Computed values

According to r²SCAN on r²SCAN+rVV10 geometries, a C atom (in C8H20N2Si; bonded to 3 H and C; one of 4 alike) of reacted SiH2(NEt2)2 (split into C8H20N2Si (on Ir) and 2 × H (on Ir)) on adsorbate-free Ir(111) (adsorbed at an areal density of 0.63/nm²) (remark: other products may be lower; a charge-transfer final state, so the main line may lie higher) has a Bader charge of C (with the core hole, counting its charge) of -1.07 e and an adsorbate's gain of Bader electrons with the core hole (which overstates the charge transfer) of 0.43. According to r²SCAN on r²SCAN+rVV10 geometries, a C atom (in CO2; bonded to 2 O, and to Si of the surface) of reacted CO2 (inserted into a surface Si-Si bond) on Si(100)-(2×1) with the dangling bond of every dimer atom saturated by one F (adsorbed at an areal density of 0.85/nm²) (remark: other products may be lower; less sure, as electrons probably drifted into a level that the hole pulls down) has a Bader charge of C (with the core hole, counting its charge) of 0.28 e and an adsorbate's gain of Bader electrons with the core hole (which overstates the charge transfer) of 0.54.